With rev-vdW-DF2, we obtain for H* on Si-terminated MnP-type RhSi(011), axes b < a < c, pre-covered by 17.7 F/nm² (simulation cell of 1.58 nm² in the surface plane) (remark: the surface itself rearranges; the layer rearranges into a lower form than its reference; an adsorbed state may be short-lived; the layer has a lower arrangement that the search missed; may include a further rebuilding of the surface) a nearest surface Rh distance from adsorbate H of 1.58 angstrom.